HSE06 hybrid DFT gives TiAgGe2 (No. 129) (at the lattice parameters of HfAgGe2) a bulk modulus of 79 GPa. DFT (PBEsol) predicts that Zr4GaSi (No. 97) has a bulk modulus of 124 GPa.